Computed values

Q: What does HSE06 give for the H-vacancy pair (H_i–V_Si) in zinc-blende SiGe (an ordered alloy, charge 0, spin 1/2, about Cs symmetry, nucleus: Ge with 3 Si at 2.39 to 2.40 Å, with the most spin) (remark: the isotropic part lacks core polarization)?
A: The a_iso(⁷³Ge) is -155 MHz and the ⁷³Ge anisotropic hf coupling A_aniso (A∥ = A_iso + 2A_aniso) is -21.9 MHz.